DFT results

CaRhF6 (C2/m)
functional: r²SCAN
theoretical band-gap energy: 0.51 eV

CaLa9Cr5Ti5O30 (P1)
functional: HSE
theoretical band-gap energy: 1.65 eV

BiPaTe4 (P2/m)
functional: r2SCAN+rVV10
theoretical band-gap energy: 0.94 eV

C20H28N2O10 (P-1)
functional: r2SCAN+rVV10
theoretical band-gap energy: 3.68 eV

C30H46 (P-1)
functional: HSE
theoretical band-gap energy: 5.27 eV

TlCdCl3 (Pnma)
functional: HSE
theoretical band-gap energy: 4.01 eV

C3H8MnN2O6 (Pna21)
functional: HSE
theoretical band-gap energy: 5.04 eV

Ba3Ge2B6O16 (P-1)
functional: HSE
theoretical band-gap energy: 6.30 eV

Ca5Sn2Sb6 (Pbam)
functional: r2SCAN+rVV10
theoretical band-gap energy: 0.23 eV

Rb2Sr(SeO4)2 (R-3m)
functional: HSE
theoretical band-gap energy: 6.07 eV

NiPu2O8 (C2/m)
functional: r²SCAN
theoretical band-gap energy: 0.89 eV

Ba2RhIrO6 (C2/m)
functional: HSE
theoretical band-gap energy: 0.81 eV

Zr2Rh3Al9 (C2/c)
functional: r²SCAN
theoretical band-gap energy: 0.00 eV

Y3Al3Cr2O12 (Ia-3d)
functional: HSE
theoretical band-gap energy: 4.97 eV

CoPd5Pt6 (Immm)
functional: r²SCAN
theoretical band-gap energy: 0.00 eV

Gd2HgO4 (C2/m)
functional: HSE
theoretical band-gap energy: 3.71 eV

LiAc3Mn2O9 (P-3m1)
functional: HSE
theoretical band-gap energy: 3.74 eV

Ba4PuS6 (R-3c)
functional: HSE
theoretical band-gap energy: 2.24 eV

Fe3PtSb8 (P2/m)
functional: HSE
theoretical band-gap energy: 0.00 eV

Rb3Pm2AcSe6 (C2/m)
functional: HSE
remark: 4f levels left out
theoretical band-gap energy: 2.88 eV

Ca2HoTaO6 (P21/c)
functional: GW (G0W0 from r2SCAN)
remark: 4f levels left out
theoretical band-gap energy: 6.40 eV

CsNa3I4 (Cmmm)
functional: HSE
theoretical band-gap energy: 4.33 eV

Rb3K4LiCl8 (C2/m)
functional: HSE
theoretical band-gap energy: 6.28 eV

K2Be2AmF8 (R-3m)
functional: r²SCAN
theoretical band-gap energy: 0.86 eV